First-principles data

LDA (VWN) run on neodymium rhodium silicide NdRhSi3 (I4mm, #107) finished: magnetization M = 0.66 Bohr magnetons per atom
r2SCAN meta-GGA run on shandite-type Pb2Rh3S2, In(Pb) center (6-fold site), 1 in 8 (remark: doubtful: the average over energy may be far from the value at the Fermi level itself, and can even change the other way) finished: mean density of states in a window of roughly ±0.4 eV centred on E_F = 0.447 states/eV per atom
DFT (PBEsol) run on intermetallic CoNi2(001) (Immm, #71), 14.7 Å film finished: computed VBM–CBM gap = 0.00 eV
HISS+SOC run on SrV2O6 (C2/m) finished: computed VBM–CBM gap = 4.66 eV
GW (G₀W₀@PBE) run on tetragonal zircon BiVO4 (I41/amd), In substituting for Bi, 1 in 8 finished: computed largest gap near E_F = 4.058 eV, computed energy separation between the highest filled and lowest empty states = 4.058 eV
r²SCAN+SOC run on TiRh2Si (I4/mmm), neutral Ti-on-Si antisite, 32-atom cell finished: mean density of states in a window of roughly ±0.4 eV centred on E_F = 0.427 states/eV per atom
r2SCAN meta-GGA run on niobium telluride Nb5Te4 (I4/m, #87), Ta(Nb) center (12-fold site), 1 in 15 finished: unit-cell edge length a = 10.37 Å, cell parameter along the c axis = 3.718 Å, average bond length at the dopant site (12 nearest neighbors) = 2.964 Å, atomic volume change ΔΩ/Ω_0 = 0.020 %
r2SCAN meta-GGA run on Ba2Sr6Au (Fm-3m), (111) surface, 7.0 Å film (remark: doubtful) finished: mean density of states in a window of roughly ±0.2 eV centred on E_F = 1.077 states/eV per atom
PET-MAD-S 1.6 (machine-learned potential) run on Bi3Sc6Te2S (C2/m, #12) finished: Hill-averaged shear modulus G_H = 37.50 GPa, Hill Young's modulus E_H = 93.69 GPa, highest Γ-point phonon frequency of the simulation cell = 272.9 cm^-1, E_mix (ref. Sc2BiTe and Sc2BiS, both R-3m) = 9.968 meV atom⁻¹, Poisson's ratio from the Hill-averaged bulk and shear moduli = 0.249, polycrystalline longitudinal elastic wave velocity v_l = 4.121 km/s
r2SCAN meta-GGA run on RbC3O3 (C2/m), neutral C interstitial, 28-atom cell finished: maximum host-atom displacement = 0.997 Å
HSE06 hybrid DFT run on tantalum niobium gallium nitride Ta2NbGaN (Cmc21, #36) finished: computed VBM–CBM gap = 0.00 eV
DFT-LDA run on intermetallic BaAg2 (P6/mmm, #191) finished: mean density of states in a window of roughly ±0.2 eV centred on E_F = 0.407 states/eV per atom, Fermi-surface average of v_F = 5.834 10⁵ m/s